Simulation summary

r2SCAN with HSE06 band edges run on Ba2BiTaO6 [C2/m], vacant Bi site (Va_{Bi}), at the allowed chemical potentials that minimize its formation energy (remark: The perfect crystal gains by a distortion that a defect or a carrier set off in another calculation, so it is probably unstable at 0 K, and these numbers are for the undistorted form) finished: formation energy E_f of the defect with charge -3 for a Fermi level at the top of the valence band = 3.40 eV
r2SCAN+rVV10 run on LaSb2 [Cmce], neutral vacant Sb site (Va_{Sb}), Wyckoff 8e, x = 0.25, y = 0.37, z = 0.25, antimony-rich growth conditions finished: formation energy without structural relaxation = 1.44 eV
r²SCAN run on SrPt2Sb2 (100) [P4/nmm], top layer SrPt2Sb2, then SrPt2Sb2 finished: surface energy = 0.60 J/m2
r2SCAN on a learned potential's paths run on tetragonal scheelite BiVO4, vacancy-mediated Bi self-diffusion, ion charge: 3, path: the easiest finished: migration energy barrier = 2.63 eV
r2SCAN+rVV10 run on FeTaSe4 [P2/m] finished: exfoliation energy = 22.3 meV Å⁻², energy per atom required to isolate a layer from the bulk = 82 meV per atom, single-layer electronic density of states at the Fermi energy = 0.25 per eV per atom, monolayer band overlap = 0.18 eV, work function of the layer = 5.44 eV
r²SCAN run on defect chalcopyrite ZnGa2S4, self-trapped hole (STH) finished: E_trap = 0.10 eV, energy level above the valence band maximum = 0.71 eV, lattice deformation energy = 0.61 eV
r²SCAN run on Cu2HgSnTeS3 (110) [Cm], top layer S, then Cu finished: vacuum work function = 6.16 eV
r²SCAN run on monoclinic ZrO2 (001) [P21/c], top layer O, then O and Zr finished: surface energy = 1.63 J/m2; vs lab value: ZrO2 (monoclinic, P21/c): mean surface energy = 2.9 J/m² (surface enthalpy, hydrated surface, averaged over facets, calorimetry on nanoparticles)